DFT results

crystal	symmetry	case	method	remark	result
B2 IrAl	-	Pt on the Al site, substitution level 1/16	AM05	-	D(E) averaged from about 0.4 eV below to about 0.4 eV above E_F 0.276 states/eV per atom
Ti₅Ta₂Pd	Fmm2, No. 42	neutral O at an interstitial site, 32-atom supercell	GGA-PBEsol	-	D(E) averaged from about 0.4 eV below to about 0.4 eV above E_F 1.264 states/eV per atom
SrNi₂V₂O₈	R3̄, No. 148	-	r2SCANh	-	calculated widest DOS gap near the Fermi level E_F 3.695 eV; calculated electronic gap between occupied and empty levels 3.695 eV; largest single-site spin moment (m_max) 1.700 Bohr magnetons
Fe₂Co₅Ni₅	C2/m, No. 12	-	vdW-DF-cx	-	D(E) averaged from about 0.4 eV below to about 0.4 eV above E_F 1.084 states/eV per atom; DOS spin polarization near E_F -57.79 %; largest single-site spin moment (m_max) 2.713 Bohr magnetons
Ru₃Co₂Cu(010) slab	Amm2, No. 38	6.6 Å thick layer	GGA-PBEsol	-	⟨d_NN⟩ 2.460 Å; slab thickness d between the centres of the outermost atoms 5.242 Å; minimum atomic pair distance r_min 2.387 Å
MgFe₆Ge₄	-	(0001)-oriented slab, ~13 Å thick, indexed on the ordered crystal's axes, outermost Ge replaced by Sn	GGA-PBEsol	-	WF 4.34 eV
Hf₃Ta₂S₂Se₈	Cm, No. 8	free-standing 2D crystal, thickness 1 layer	SG4	-	WF 5.12 eV
Ti3MoPt	Cmcm	(010) surface, 7.9 Å film	r²SCAN	-	D(E) averaged from about 0.2 eV below to about 0.2 eV above E_F 1.042 states/eV per atom
HfTa₄VC₄	R3̄m, No. 166	neutral antisite vanadium on the Hf sublattice, 40-atom supercell, referenced to the pure elements	PET-OMat-S (machine-learned potential)	-	E_f 1.30 eV
In₄Ga₂P₃As₃	P4̄m2, No. 115	neutral In monovacancy (site 2 of 2), 24-atom supercell, referenced to the pure elements	PET-OMat-S+D3(BJ) (machine-learned potential)	-	E_f 3.01 eV
TiTe	P4/nmm	-	HSE12s	-	D(E) averaged from about 0.4 eV below to about 0.4 eV above E_F 0.492 states/eV per atom
LaPtPdIn(101̄0) slab	P6₃mc, No. 186	4.0 Å thick layer	HSE	-	calculated band gap E_g 0.00 eV
Mg₆LaIn₂	P4/mmm, No. 123	-	r2SCAN-L	-	D(E) averaged from about 0.4 eV below to about 0.4 eV above E_F 0.396 states/eV per atom
In₅AlAs₆(101̄0) slab	P31m, No. 157	19.1 Å thick layer	mTASK	-	ionisation energy 5.07 eV
ZrNiAuAl(101̄0) slab	P3̄m1, No. 164	14.7 Å thick layer	SOGGA	-	D(E) averaged from about 0.2 eV below to about 0.2 eV above E_F 0.645 states/eV per atom
YRhIn	P6̄2m, No. 189	-	DFT-LDA	doubtful: it includes the strain energy of another functional's geometry	E_form -0.76 eV/atom
B11 TiAu	P4/nmm	Zr substituting for Au, 6.25% Zr	HSE	-	D(E) averaged from about 0.4 eV below to about 0.4 eV above E_F 0.459 states/eV per atom
MgY₂ScC	P4/mmm, No. 123	neutral Mg monovacancy, 40-atom supercell, referenced to the pure elements	WC	doubtful: it includes the strain energy of another functional's geometry	E_f 1.74 eV
Ta₂Ru₅As(100) slab	Pbam, No. 55	8.1 Å thick layer	r2SCAN+D3(BJ)-ATM	-	D(E) averaged from about 0.2 eV below to about 0.2 eV above E_F 0.759 states/eV per atom
OsHBrCl5	Cm	-	HSE06+D3	-	largest single-site spin moment (m_max) 2.068 Bohr magnetons; mixing energy relative to OsHBr₆ and OsHCl₆ in the C2/m structure -10.97 meV atom⁻¹
Au2Ag7Ga2	C2/m	(010) surface, 12.0 Å film	GGA-PBEsol	-	D(E) averaged from about 0.2 eV below to about 0.2 eV above E_F 0.341 states/eV per atom
Mn₁₁Si₅	Pm3̄m, No. 221	Al on the Si site (site 1 of 3), substitution level 1/10	PBEsol+DMFT	-	largest paramagnetic-state d-shell local moment at long times 2.400 Bohr magnetons; highest instantaneous on-site magnetic moment of the d electrons 2.825 Bohr magnetons
Cu2In2TeSeS2	P1	-	GGA-PBEsol	-	ρ_calc 5.524 g cm⁻³; ⟨d_NN⟩ 2.381 Å; unit-cell parameter a 7.005 Å; length of lattice vector b 7.015 Å; cell length c 8.127 Å; average bond length from Se to its 4 closest atoms 2.539 Å
MgCu2SiSe4	Pmn21	-	r2SCAN+rVV10	-	calculated widest DOS gap near the Fermi level E_F 1.308 eV; calculated electronic gap between occupied and empty levels 1.308 eV
FePt₂Ni	-	(100)-oriented slab, ca. 9 Å thick, outermost iron exchanged for ruthenium	rev-vdW-DF2	-	D(E) averaged from about 0.2 eV below to about 0.2 eV above E_F 1.448 states/eV per atom; DOS spin polarization near E_F -18.29 %; largest single-site spin moment (m_max) 2.952 Bohr magnetons
PtNiCu₂	I4/mmm, No. 139	-	r²SCAN	doubtful: the cells may be in different spin or electronic states, so their differences needn't come from the stated change	D(E) averaged from about 0.4 eV below to about 0.4 eV above E_F 1.225 states/eV per atom
BaSrRhGe	R3m, No. 160	Ca on the Sr site, substitution level 1/7	HSE	-	substitution energy -0.03 eV
BaPdInSn₂(100) slab	I4mm, No. 107	4.8 Å thick layer	HISS	doubtful: it includes the strain energy of another functional's geometry	specific surface energy 0.68 J/m²
Ba2GeNAs	P21/m	(010) surface, 10.4 Å film	HSE12	-	calculated E_g^dir 0.887 eV
CsRb₂Ag₃P₂	R3̄m, No. 166	-	TM	-	average electron effective mass 0.29 m0
Mo₈Ru(110) slab	I4/mmm, No. 139	19.8 Å thick layer	GGA-PBEsol	-	WF 4.86 eV
BaCo₂P₂O₈	R3̄, No. 148	-	r²SCAN	-	largest single-site spin moment (m_max) 2.670 Bohr magnetons